Computed values

| formula | space group | system | functional | remark | Δρ0/c in the dilute limit [μΩ cm per at.%] |
|---|---|---|---|---|---|
| cobalt silicide CoSi₂ | Fm3̄m, #225 | one added atom of gallium, kick-out configuration on an Co site | LAK + defect scattering theory | not checked against measurements; less reliable, as a host atom has left its site; probably only metastable against splitting into two defects | 14.8 |